Calculated properties

Crystal	System	Functional	Remark	Result
clean wz-ZnO(10-10) surface	C atom (bonded to H and 2 O, and to O of the surface) of intact adsorbed HCOOH, surface concentration Γ = 0.75 nm⁻²	r²SCAN+rVV10	at best metastable, as a reacted form is lower	carbon–hydrogen bond length 1.10 Å; min. C-O bond distance 1.31 Å; longest C–O bond length 1.46 Å; d(C–O_surf) 1.47 Å; z coordinate relative to the highest non-hydrogen atom of the slab without adsorbate 1.2 Å
uncovered (111) face of rhodium	C atom (in CH2O; bonded to 2 H and O, and to Rh of the surface) of the adsorbed product of the step OMe* → H2C=O* + H* (earlier: OMe is adsorbed alone), surface concentration Γ = 1.01 nm⁻²	r²SCAN+rVV10	the product may have lower forms	carbon–hydrogen bond length 1.09 Å; carbon–oxygen bond length 1.38 Å; d(C–Rh_surf) 2.06 Å; z coordinate relative to the highest non-hydrogen atom of the slab without adsorbate 2.0 Å
bare diamond(100), with symmetric dimers (2×1)	C atom (bonded to H and 2 C, and to C of the surface; one of 3 alike) of intact adsorbed pyridine, coverage 0.99 per nm²	r²SCAN+rVV10	-	carbon–hydrogen bond length 1.09 Å; lower end of the C–C bond-length range 1.50 Å; upper end of the C–C bond-length range 1.57 Å; adsorbate–surface C–C bond length 1.55 Å; z coordinate relative to the highest non-hydrogen atom of the slab without adsorbate 1.5 Å
Ru(0001), with a full layer of H in fcc hollows	C atom (in C8H23N2Si; bonded to 3 H and C; 4.0 Å above the adsorbate-free surface's top heavy atom; one of 2 alike) of reacted SiH2(NEt2)2 (turned into C8H23N2Si (with H from the slab, on Ru)), coverage 0.63 per nm²	r²SCAN+rVV10	other products may be lower	carbon–hydrogen bond length 1.09 Å; bonded C–C distance 1.52 Å
Pt(111), with a quarter layer of O in fcc hollows (2×2)	C atom (in C9H15Pt; bonded to 3 H and Pt; 5.1 Å above the adsorbate-free surface's top heavy atom) of the adsorbed product of the step Pt(MeCp)Me3 → C9H15Pt* + H* (Pt(MeCp)Me3 dissociates at a C-H bond of the ring's methyl), coverage 0.94 per nm²	r²SCAN+rVV10	the program warned about the relaxation's electronic state; the product may have lower forms	carbon–hydrogen bond length 1.09 Å; carbon–platinum bond length 2.05 Å
uncovered (111) face of iridium	C atom (bonded to H, 2 C and Ru; C-C 1.42 to 1.44 Å, C-Ru 2.24 Å; one of 5 alike) of intact adsorbed RuCp2, surface concentration Γ = 0.98 nm⁻²	r²SCAN+rVV10	partly dissociated, with a bond stretched by over 18%; at best metastable, as a reacted form is lower	carbon–hydrogen bond length 1.08 Å; z coordinate relative to the highest non-hydrogen atom of the slab without adsorbate 4.3 Å
monoclinic ZrO2(001) hydroxylated to 7.5 bridged OH groups/nm²	C atom (in C4H10Al; bonded to 2 H, C and Al; one of 2 alike) of the adsorbed product of the step O-H* + AlEt3 → O-AlEt2* + C2H6, surface concentration Γ = 0.93 nm⁻²	r²SCAN+rVV10	the product may have lower forms	carbon–hydrogen bond length 1.10 Å; bonded C–C distance 1.54 Å; carbon–aluminum bond length 1.98 Å; z coordinate relative to the highest non-hydrogen atom of the slab without adsorbate 2.4 Å
bare Cu2O(111)	C atom (bonded to 3 H and C) of intact adsorbed acetic acid, coverage 0.81 per nm²	r²SCAN+rVV10	another termination may be more stable; the surface is metastable, as it has a lower form; includes a rearrangement of the slab	carbon–hydrogen bond length 1.09 Å; bonded C–C distance 1.49 Å; z coordinate relative to the highest non-hydrogen atom of the slab without adsorbate 3.6 Å
OH/H-terminated Si0.5Ge0.5(100) (OH on Si and H on Ge of each dimer, alternating sides along the row)	C atom (in C2H5Zn; bonded to 2 H, C and Zn) of the adsorbed product of the step O-H* + ZnEt2 → O-ZnEt* + C2H6, surface concentration Γ = 0.82 nm⁻²	r²SCAN+rVV10	one random arrangement of the alloy; the product may have lower forms	carbon–hydrogen bond length 1.09 Å; bonded C–C distance 1.53 Å; carbon–zinc bond length 1.91 Å; z coordinate relative to the highest non-hydrogen atom of the slab without adsorbate 2.0 Å
bare Cu(100)	C atom (bonded to H and 2 O) of intact adsorbed HCOOH, coverage 0.99 per nm²	r²SCAN+rVV10	-	carbon–hydrogen bond length 1.09 Å; min. C-O bond distance 1.22 Å; longest C–O bond length 1.31 Å; z coordinate relative to the highest non-hydrogen atom of the slab without adsorbate 3.1 Å
GaAs(100)-(2×2), ending in As dimers with one H each	C atom (in C5H16NSi, which has no bond to the surface; bonded to 3 H and N; one of 2 alike) of reacted SiMe3(NMe2) (turned into C5H16NSi (with H from the slab, with no bond to the surface)), surface concentration Γ = 0.78 nm⁻²	r²SCAN+rVV10	other products may be lower	carbon–hydrogen bond length 1.09 Å; carbon–nitrogen bond length 1.48 Å; z coordinate relative to the highest non-hydrogen atom of the slab without adsorbate 2.3 Å
uncovered (0001) face of cobalt	C atom (bonded to 2 H and 2 C; one of 2 alike) of intact adsorbed BuSH, surface concentration Γ = 1.19 nm⁻²	r²SCAN+rVV10	at best metastable, as a reacted form is lower	carbon–hydrogen bond length 1.10 Å; bonded C–C distance 1.52 Å; z coordinate relative to the highest non-hydrogen atom of the slab without adsorbate 3.8 Å
Si(100)-(2×1):Br with Br–Si–Si–Br dimers	C atom (in CH3; bonded to 3 H, and to Si of the surface) of reacted AlMe2Cl (split into CH3AlBrCl (with Br from the slab, with no bond to the surface) and CH3 (on Si)), surface concentration Γ = 0.85 nm⁻²	r²SCAN+rVV10	other products may be lower	carbon–hydrogen bond length 1.09 Å; d(C–Si_surf) 1.87 Å; z coordinate relative to the highest non-hydrogen atom of the slab without adsorbate -0.2 Å
bare anatase-phase TiO2 (101) substrate	C atom (bonded to H, N and 2 C; one of 2 alike) of intact adsorbed SiH3(NiPr2), surface concentration Γ = 0.86 nm⁻²	r²SCAN+rVV10	-	carbon–hydrogen bond length 1.09 Å; carbon–nitrogen bond length 1.48 Å; lower end of the C–C bond-length range 1.52 Å; upper end of the C–C bond-length range 1.53 Å; z coordinate relative to the highest non-hydrogen atom of the slab without adsorbate 3.8 Å
bare RuAl (110) substrate	C atom (bonded to H, 2 C and Co; one of 4 alike) of intact adsorbed CoCp2, surface concentration Γ = 1.00 nm⁻²	r²SCAN+rVV10	partly dissociated, with a bond stretched by over 18%; may be in another magnetic state; at best metastable, as a reacted form is lower	carbon–hydrogen bond length 1.08 Å; lower end of the C–C bond-length range 1.42 Å; upper end of the C–C bond-length range 1.46 Å; carbon–cobalt bond length 2.15 Å; z coordinate relative to the highest non-hydrogen atom of the slab without adsorbate 3.2 Å
chlorinated α-Al2O3(0001), with 5.1 terminal Cl and 5.1 bridging OH per nm²	C atom (in C2H5Zn; bonded to 3 H and C) of the adsorbed product of the step O-H* + ZnEt2 → O-ZnEt* + C2H6, coverage 0.73 per nm²	r²SCAN+rVV10	the product may have lower forms	carbon–hydrogen bond length 1.09 Å; bonded C–C distance 1.52 Å; z coordinate relative to the highest non-hydrogen atom of the slab without adsorbate 1.5 Å
(101)-oriented α-cristobalite SiO2 with 4.9 × 10¹⁴ surface Cl atoms/cm²	C atom (in CH3; bonded to 3 H, and to Si of the surface) of reacted GaMe3 (split into C2H6ClGa (with Cl from the slab, with no bond to the surface) and CH3 (on Si)), surface concentration Γ = 0.61 nm⁻²	r²SCAN+rVV10	other products may be lower	carbon–hydrogen bond length 1.09 Å; d(C–Si_surf) 1.83 Å; z coordinate relative to the highest non-hydrogen atom of the slab without adsorbate -0.6 Å
La2O3(0001) (hexagonal phase, clean surface)	C atom (bonded to 3 H and C) of intact adsorbed acetic acid, surface concentration Γ = 0.83 nm⁻²	r²SCAN+rVV10	at best metastable, as a reacted form is lower	carbon–hydrogen bond length 1.09 Å; bonded C–C distance 1.52 Å; z coordinate relative to the highest non-hydrogen atom of the slab without adsorbate 2.7 Å
amorphous HfO2 with a surface fluorine density of 6.7 nm⁻²	C atom (bonded to 3 H and In; C-In 2.19 Å) of intact adsorbed InMe3, surface concentration Γ = 0.84 nm⁻²	r²SCAN+rVV10	one small patch, and a learned potential made the glass; the surface is metastable, as it has a lower form	carbon–hydrogen bond length 1.09 Å; z coordinate relative to the highest non-hydrogen atom of the slab without adsorbate -0.6 Å
bare AlN(10-10)	C atom (bonded to H and 2 C; one of 3 alike) of adsorbed RuCp2 (with a ligand detached from its metal), coverage 1.08 per nm²	r²SCAN+rVV10	partly dissociated, with a bond stretched by over 18%	carbon–hydrogen bond length 1.08 Å; lower end of the C–C bond-length range 1.40 Å; upper end of the C–C bond-length range 1.44 Å; z coordinate relative to the highest non-hydrogen atom of the slab without adsorbate 2.8 Å
Mo(110) slab with a p(2×1) array of O adatoms in threefold-coordinated hollows (½ monolayer)	C atom (in C2H6In; bonded to 3 H and In; one of 2 alike) of the adsorbed product of the step InMe3 → InMe2* + Me*, surface concentration Γ = 0.89 nm⁻²	r²SCAN+rVV10	the product may have lower forms	carbon–hydrogen bond length 1.09 Å; carbon–indium bond length 2.14 Å; z coordinate relative to the highest non-hydrogen atom of the slab without adsorbate 2.4 Å
uncovered (110) face of tantalum	C atom (in C2H5Al; bonded to 3 H and Al) of reacted AlMe2Cl (split into C2H5Al (on Ta), H (on Ta) and Cl (on Ta)), surface concentration Γ = 0.81 nm⁻²	r²SCAN+rVV10	other products may be lower	carbon–hydrogen bond length 1.09 Å; carbon–aluminum bond length 1.95 Å; z coordinate relative to the highest non-hydrogen atom of the slab without adsorbate 4.2 Å
bare TiN (100) substrate	C atom (in C5H5; bonded to H and 2 C; C-C 1.39 to 1.43 Å; one of 2 alike) of reacted NiCp2 (split into C5H5Ni (on N) and C5H5 (on Ti)), surface concentration Γ = 0.86 nm⁻²	r²SCAN+rVV10	other products may be lower	carbon–hydrogen bond length 1.08 Å; z coordinate relative to the highest non-hydrogen atom of the slab without adsorbate 2.8 Å
amorphous InGaZnO4 with 6.9 OH groups/nm²	C atom (bonded to 2 H, C and In) of intact adsorbed (3-dimethylaminopropyl)dimethylindium, surface concentration Γ = 0.86 nm⁻²	r²SCAN+rVV10	one small patch, and a learned potential made the glass; the surface is metastable, as it has a lower form; partly dissociated, with a bond stretched by over 18%; a bond of the surface opens	carbon–hydrogen bond length 1.09 Å; bonded C–C distance 1.54 Å; carbon–indium bond length 2.21 Å; z coordinate relative to the highest non-hydrogen atom of the slab without adsorbate 2.1 Å
Ge(100)-(2×1):H with H–Ge–Ge–H dimers	C atom (in C2H6Ga; bonded to 3 H and Ga; one of 2 alike) of the adsorbed product of the step Ge-H* + GaMe3 → Ge-GaMe2* + CH4, surface concentration Γ = 0.78 nm⁻²	r²SCAN+rVV10	the product may have lower forms	carbon–hydrogen bond length 1.09 Å; carbon–gallium bond length 1.96 Å; z coordinate relative to the highest non-hydrogen atom of the slab without adsorbate 2.6 Å
uncovered (0001) face of rhenium	C atom (in C2H6N; bonded to 3 H and N; one of 2 alike) of the adsorbed product of the step SiMe3(NMe2) → SiMe3* + NMe2*, surface concentration Γ = 0.95 nm⁻²	r²SCAN+rVV10	the product may have lower forms	carbon–hydrogen bond length 1.10 Å; carbon–nitrogen bond length 1.47 Å; z coordinate relative to the highest non-hydrogen atom of the slab without adsorbate 2.7 Å
bare GaN(10-10)	C atom (in C3H7O; bonded to 3 H and C; C-C 1.52 Å) of reacted iPrOH (split into C3H7O (on Ga) and H (on N)), coverage 1.01 per nm²	r²SCAN+rVV10	other products may be lower	carbon–hydrogen bond length 1.09 Å; z coordinate relative to the highest non-hydrogen atom of the slab without adsorbate 4.0 Å
amorphous Si3N4 with 4.3 NH2 and 4.3 NH per nm²	C atom (in a molecule with no bond to the surface; bonded to 3 H and C) of intact adsorbed acetic acid, coverage 0.86 per nm²	r²SCAN+rVV10	one small patch, and a learned potential made the glass; the surface is metastable, as it has a lower form	carbon–hydrogen bond length 1.09 Å; bonded C–C distance 1.51 Å; z coordinate relative to the highest non-hydrogen atom of the slab without adsorbate 0.6 Å